{"formula": "Mo (100) (Im3̄m)/Na₄OI₂ (001) (I4/mmm) interface", "xc": "r2SCAN+rVV10", "shortest nearest-neighbour distance across the interface [angstrom]": 2.99, "interface dipole barrier [eV]": 1.53}
{"formula": "Fm-3m Al(100) on Pm-3m CsCl(110)", "xc": "r2SCAN+rVV10 with HSE06 band edges", "remark": "this method failed a lab check: a barrier's change between two metals on one substrate", "electron Schottky barrier [eV]": 2.59, "hole Schottky barrier [eV]": 4.00}
{"formula": "Cu₂HgSiTe₄ (001) (I4̄2m)/InBr (010) (Cmcm) interface", "xc": "r2SCAN+rVV10", "work per unit area to separate the interface into two free surfaces [J m-2]": 0.388, "shortest nearest-neighbour distance across the interface [angstrom]": 2.63, "interface dipole barrier [eV]": 0.413}
{"formula": "film of BaS₃ (001) (P4̄2₁m) on Rb₂TeCl₆ (100) (Fm3̄m), coincidence cell 2", "xc": "r2SCAN+rVV10 with HSE06 band edges", "VBO (BaS₃ relative to Rb₂TeCl₆) [eV]": 1.56, "CBO (BaS₃ relative to Rb₂TeCl₆) [eV]": 0.942}
{"formula": "Cmc21 BaMgF4(010) on Pbam PbZrO3(001)", "xc": "r2SCAN+rVV10", "work per unit area to separate the interface into two free surfaces [J m-2]": 0.864, "shortest nearest-neighbour distance across the interface [angstrom]": 2.24, "interface dipole barrier [eV]": -0.221}
{"formula": "Pnma LaCrO3(100) on Fd-3m Ge(110)", "xc": "r2SCAN+rVV10 with HSE06 band edges", "VBO (LaCrO₃ relative to Ge) [eV]": -2.84, "CBO (LaCrO₃ relative to Ge) [eV]": 0.892}
{"formula": "film of MoTe₂ (0001) (P6₃/mmc) on MgF₂ (100) (P4₂/mnm)", "xc": "r2SCAN+rVV10 with HSE06 band edges", "VBO (MoTe₂ relative to MgF₂) [eV]": 6.18, "CBO (MoTe₂ relative to MgF₂) [eV]": -2.24}
{"formula": "WTeS/PtTeSe bilayer", "xc": "r2SCAN+rVV10", "interlayer adhesion energy [meV/Å²]": 16.3, "interlayer separation [angstrom]": 3.29, "interfacial dipole step ΔV [eV]": -0.0228}
{"formula": "P42/mnm RuO2(100) on Fd-3m ZrW2(110)", "xc": "r2SCAN+rVV10", "work per unit area to separate the interface into two free surfaces [J m-2]": 5.81, "shortest nearest-neighbour distance across the interface [angstrom]": 1.93, "work function difference (RuO₂ minus ZrW₂) [eV]": 2.06}
{"formula": "amorphous Nb2Sr2O7 on 4H-SiC", "xc": "r²SCAN", "remark": "a learned potential made the glass", "dielectric layer mass density [g cm⁻³]": 4.22, "electronic dielectric constant of the gate insulator": 3.34}
{"formula": "CuAl₂ (101) (I4/mcm)/Cu₂CdSnTe₄ (103) (I4̄2m) interface", "xc": "r2SCAN+rVV10", "shortest nearest-neighbour distance across the interface [angstrom]": 2.50, "interface dipole barrier [eV]": -0.0535}
{"formula": "Ag alloyed with Bi (T = 400 K)", "xc": "r²SCAN", "free energy of grain boundary segregation [eV]": -0.404, "ΔE_seg (deepest site) [eV]": -0.623, "lattice volume expansion per solute atom [Å³]": 12.8}
{"formula": "Ag/GaAs (100) Schottky junction", "xc": "r2SCAN with HSE06 band edges", "remark": "this method failed a lab check: a barrier's change between two contacts on one III–V crystal; this method failed a lab check: a barrier's change between two nitrides or other such compounds on Si or Ge", "electron Schottky barrier [eV]": 0.771, "hole Schottky barrier [eV]": 0.455, "experiment": "Ag on GaAs: Schottky barrier for electrons = 0.88 eV (n-type, typical value), Schottky barrier for holes = 0.44 eV (300 K, p-type)"}
{"formula": "Pnma GeS(100) on P42/nmc ZrO2(101), fit 2", "xc": "r2SCAN+rVV10", "work per unit area to separate the interface into two free surfaces [J m-2]": 0.518, "shortest nearest-neighbour distance across the interface [angstrom]": 1.98, "interface dipole barrier [eV]": 0.349}
{"formula": "yttrium aluminum telluride (YAlTe₃)", "sg": "Pnma", "xc": "evGW0", "calculated band gap E_g [eV]": 2.03}
{"formula": "P21/m TiS3(001) on Fm-3m NaBr(110)", "xc": "r2SCAN+rVV10", "work per unit area to separate the interface into two free surfaces [J m-2]": 0.260, "shortest nearest-neighbour distance across the interface [angstrom]": 3.09, "interface dipole barrier [eV]": -0.0693}